First-principles data

SrBaGe in Pnma, orthorhombic by r2SCAN shifted to the HSE06 gap → index of refraction along a at a wavelength of 589 nm 3.56, refractive index n along [010] at λ = 589 nm 3.46, refractive index n in the crystallographic c direction at λ = 589 nm 4.32
C7H7ClO4 in P-1, triclinic by r2SCAN+rVV10 shifted to the HSE06 gap → index of refraction at 589 nm along a principal axis tilted 26° from a 1.50, refractive index at 589 nm in a direction 14° from the b axis 1.91, refractive index at 18° from [001] at a wavelength of 589 nm 2.00
AlBi2Te2BrCl4 in C2/c, monoclinic by r2SCAN shifted to the HSE06 gap + spin-orbit coupling → index of refraction at 589 nm along a principal axis tilted 27° from a 2.83, refractive index at 18° from [001] at a wavelength of 589 nm 3.20, refractive index n along [010] at λ = 589 nm 3.59
GaHTe in Cm, monoclinic by r2SCAN+rVV10 shifted to the HSE06 gap → refractive index n in the crystallographic c direction at λ = 589 nm 2.67, refractive index at 589 nm nearly normal to the ac plane 2.98, index of refraction at 589 nm approximately perpendicular to the bc-plane 2.99
AcTeI in Pmmn, orthorhombic by r2SCAN+rVV10 shifted to the HSE06 gap → index of refraction along a at a wavelength of 589 nm 2.43, refractive index n along [010] at λ = 589 nm 2.58, refractive index n in the crystallographic c direction at λ = 589 nm 2.35
InFe2I6Cl2 in P1, triclinic by r2SCAN+U+rVV10 shifted to the HSE06 gap → refractive index at 589 nm nearly normal to the ab plane 2.42, refractive index at 589 nm in a direction 48° from the b axis 2.60, index of refraction at 589 nm along a principal axis tilted 19° from a 2.74
In4I3Cl in Cmmm, orthorhombic by r2SCAN+rVV10 shifted to the HSE06 gap → index of refraction along a at a wavelength of 589 nm 3.08, refractive index n along [010] at λ = 589 nm 3.07, refractive index n in the crystallographic c direction at λ = 589 nm 3.11
C6H7BrN2O2 in Fdd2, orthorhombic by r2SCAN+rVV10 shifted to the HSE06 gap → index of refraction along a at a wavelength of 589 nm 1.80, refractive index n along [010] at λ = 589 nm 1.94, refractive index n in the crystallographic c direction at λ = 589 nm 1.90
GaCoNa2O4 in R-3m, rhombohedral by r2SCAN+U shifted to the HSE06 gap → refractive index for 589 nm light polarised normal to the c axis 2.07, refractive index n in the crystallographic c direction at λ = 589 nm 1.87
IrSrBa3O6 in R-3c, rhombohedral by r2SCAN shifted to the HSE06 gap → refractive index for 589 nm light polarised normal to the c axis 1.84, refractive index n in the crystallographic c direction at λ = 589 nm 1.98
K4Pu3SbS8 in R-3m by r2SCAN+rVV10 shifted to the HSE06 gap → refractive index for 589 nm light polarised normal to the c axis 2.56, refractive index n in the crystallographic c direction at λ = 589 nm 2.20
MoTiInO6 in P4_2nm, tetragonal by r2SCAN+U shifted to the HSE06 gap → refractive index for 589 nm light polarised normal to the c axis 2.72, refractive index n in the crystallographic c direction at λ = 589 nm 2.77